First-principles data

compound & space group & functional & states at the Fermi level [per eV per atom] \\
\hline
SV4Zr9 & Cmcm, No. 63 & r²SCAN & 1.02 \\
PTiY & Pnma, No. 62 & r²SCAN & 0.13 \\
AgLa2Pt4Sn3 & P-4m2, No. 115 & r²SCAN & 0.51 \\
FeMgY3 & C2/m, No. 12 & r²SCAN & 0.81 \\